## CdGaSbS in R3m, No. 160
DFT (r2SCAN) results
optical dielectric constant calculated with r2SCAN: 9.21

## Cu3PSe4 in Pmn21
DFT (r2SCAN) results
optical dielectric constant calculated with r2SCAN: 12.42

## Al2TeS2 in I41md
DFT (r2SCAN) results
optical dielectric constant calculated with r2SCAN: 5.06

## CsAuTe in Pmma
DFT (r2SCAN) results
optical dielectric constant calculated with r2SCAN: 5.55

## Mg$_2$ZnAs$_2$ in P2$_1$/m, No. 11
DFT (r2SCAN) results
optical dielectric constant calculated with r2SCAN: 10.36

## ZnBe$_2$Te$_3$ in Cc, No. 9
DFT (r2SCAN) results
optical dielectric constant calculated with r2SCAN: 7.23

## minyulite (KAl$_2$(PO$_4$)$_2$F·4H$_2$O)
DFT (r2SCAN) results
optical dielectric constant calculated with r2SCAN: 2.36

## AlS in R3m, No. 160
DFT (r2SCAN) results
optical dielectric constant calculated with r2SCAN: 5.37

## Ag2HgSnSeS3 in Cm
DFT (r2SCAN) results
optical dielectric constant calculated with r2SCAN: 9.66

## CaZn2N2 in P-3m1
DFT (r2SCAN) results
optical dielectric constant calculated with r2SCAN: 6.99